DFT results

Y4As3Te (#194), neutral As vacancy defect (site 1 of 2), 48-atom supercell, elemental reference states by r²SCAN-L (remark: doubtful: it includes the strain energy of another functional's geometry) -> defect formation enthalpy ΔHf 4.03 eV
Ti4CrAlN2 (#187) by PBEsol -> DOS within ~0.2 eV of EF 0.697 states/eV per atom, spin polarisation of the electronic states near the Fermi level -6.42 %, polycrystalline shear modulus in the Voigt-Reuss-Hill approximation 92.04 GPa, Young's modulus E in the Hill approximation 230.9 GPa, C11 312.1 GPa, C12 98.36 GPa
TaNbPd (#129), (100) surface plane, 6.5 Å slab by HSEsol+SOC -> workfunction 3.93 eV
wurtzite CdTe (#186), neutral H interstitial, tellurium-rich, 36 atoms/cell by r2SCAN (remark: doubtful) -> defect formation enthalpy ΔHf 2.00 eV